Calculated properties

Li on AlGaAs2(110) by r²SCAN with HSE06 band edges (remark: this method failed a lab check: a barrier's change between two contacts on one III–V crystal; this method failed a lab check: a barrier's change between two nitrides or other such compounds on Si or Ge) => electron barrier 0.17 eV, hole barrier 1.57 eV
2D heterostructure In2Se3-oct/PtSe$_2$ by r²SCAN+rVV10 with HSE06 band edges => electron barrier from the lower sheet into the upper -1.178 eV